Computed values

formula & symmetry & theory & remark & total magnetic moment per atom [μ_B/atom] & experiment \\
\hline
AgNbO3 & I41 & r2SCAN & - & 0.00 & - \\
monoclinic BFO & Pm & HSE06 & - & 0.00 & BiFeO3 (perovskite): saturation moment per atom = 0.01 μB (in a saturating field, 5 K, weak ferromagnetism of canted antiferromagnet, epitaxial film, SQUID magnetometry) \\
BaSb2Te4 & P21/c & HSEsol & - & 0.00 & - \\
V3W2C3 & I4/mmm & PBEsol & - & 0.00 & - \\
ScNbF7 & Cmmm & r2SCAN+rVV10 & - & 0.00 & - \\
tetragonal BeSi(AsO$_4$)$_2$ & P$\bar{4}$ & r2SCAN & - & 0.00 & - \\
orthorhombic Fe$_3$IrCd & Cmcm & r2SCAN & the magnetic order is undecided & 1.89 & - \\
cubic FeCo$_2$Ni & Fm$\bar{3}$m & r2SCAN & - & 1.78 & - \\
trigonal Y$_7$B$_3$ & P3 & r2SCAN & the magnetic order is undecided & 0.03 & - \\
orthorhombic CsEu$_2$F$_7$ & Cmmm & r2SCAN+rVV10 & the magnetic order is undecided & 0.00 & - \\
SrTiO2(TeO3) & P21 & r2SCAN & - & 0.00 & - \\
Mg2MnWN4 & Pmn21 & r2SCAN & - & 0.00 & - \\